Within GGA-PBEsol, W3Ti [Fm-3m] (on the lattice of W3Mo) is found to have an EPC constant λ of 0.346 and an electron mean free path λ (300 K) of 10.10 nm.
ScHfRuCu [F-43m, cubic] was studied in r²SCAN, where its EPC constant λ equals 0.258 and its electron mean free path λ (300 K) equals 8.882 nm.
W2IrAg [Pmmm, orthorhombic] was studied in r²SCAN, where its EPC constant λ equals 0.528 and its electron mean free path λ (300 K) equals 7.231 nm.
Within r²SCAN, ordered Ti0.5Zr1.5Ga [Fmm2, orthorhombic] is found to have an EPC constant λ of 0.489 and an electron mean free path λ (300 K) of 3.049 nm.